DFT results

crystal	case	theory	remark	quadrupole coupling C_Q of ¹⁷O [MHz]
underdense amorphous InGaZnO₄ of density 5.53 g/cm³	O atom (bonded to 1 In, 1 Ga and 2 Zn; 3.79 Å from the defect) at an O vacancy (charge +2; the missing O was bonded to 1 Ga and 2 Zn; nearest metals Zn at 2.3 Å, Ga at 2.3 Å, Ga at 3.0 Å, Zn at 3.2 Å and Ga at 3.8 Å)	HSE06 on r2SCAN geometries	such values missed their lab check; a learned potential made the glass; includes a lasting rearrangement of the glass	2.41